First-principles data

gaseous TiF2Cl, name: chlorodifluorotitanium
functional: ωB97M-V//ωB97X-D3(BJ)
remark: not checked against measurements
IP_ad: 9.39 eV
EA_vert: 1.15 eV

gaseous SFBr, name: bromofluorosulfur
functional: B2GP-PLYP-D3(BJ)//ωB97X-D3(BJ)
IP_ad: 9.42 eV

gaseous Nb(NtBu)H2, name: (tert-butylimido)dihydridoniobium
functional: B2GP-PLYP-D3(BJ)//ωB97X-D3(BJ)
remark: not checked against measurements; a ground state's spin is unsure
adiabatic ionization energy (rearranged cation): 7.19 eV

gaseous Te(SH), name: (sulfanyl)tellurium
functional: PBE0-D3(BJ)//ωB97X-D3(BJ)
remark: not checked against measurements; a ground state's spin is unsure
IP_ad: 8.50 eV